First-principles data

Zr2CoIrSb2 (Pm)
functional: r²SCAN
pressure coefficient of the band gap dE_g/dP: 3.0 meV/GPa
calculated hydrostatic deformation potential of the gap (dE_g/dlnV): -0.46 eV
calculated derivative of the smallest direct gap with respect to ln V: -0.57 eV
modulus of hydrostatic compression: 153 GPa

TlP4N7 (Pmn21, orthorhombic)
functional: r²SCAN
enthalpy of formation: -0.46 eV atom⁻¹

LaScRh (P4/nmm)
functional: r²SCAN
remark: elastically unstable
crystal density: 6.63 g/cm^3

barium calcium niobium oxide (Ba2CaNbO6) (Fm-3m, cubic)
functional: r²SCAN
local magnetic moment on Nb: -0.04 Bohr magnetons
local magnetic moment on O: 0.17 Bohr magnetons